{"formula": "monoclinic Al₅N₂Sb₃", "sg": "Cm", "case": "on the lattice of Ga5N2Sb3", "xc": "WC", "N(E) within ~0.2 eV of E_F [states/eV per atom]": 0.134}
{"formula": "orthorhombic GaAlAu₂Se₄", "sg": "I222", "xc": "HSE06+D3(BJ)", "remark": "doubtful: it includes the strain energy of another functional's geometry", "formation enthalpy [eV/atom]": -0.53}
{"formula": "VTaNbN3", "sg": "P3m1", "case": "at 6 GPa", "xc": "DFT (PBEsol)", "cell volume per atom [A^3/atom]": 9.7}
{"formula": "HfTa2VC3", "sg": "R3m", "xc": "r2SCAN meta-GGA", "cell volume per atom [A^3/atom]": 12.2}
{"formula": "rhombohedral HfNF", "sg": "R3̄m", "xc": "DFT (PBEsol)", "formation enthalpy [eV/atom]": -2.57}
{"formula": "orthorhombic Ga₅CdFe", "sg": "Ama2", "case": "on the lattice of FeAl5Cd", "xc": "DFT (PBEsol)", "N(E) within ~0.4 eV of E_F [states/eV per atom]": 0.396}
{"formula": "tetragonal Bi₂Ca₄O", "sg": "I4/mmm", "case": "+2.4% shear strain between [001] and [100]", "xc": "HLE16", "conduction-band effective mass [m_0]": 0.30}
{"formula": "cubic IrCuCs₂I₆", "sg": "Fm3̄m", "xc": "MACE-MPA-0 (machine-learned potential)", "formation enthalpy [eV/atom]": -0.74}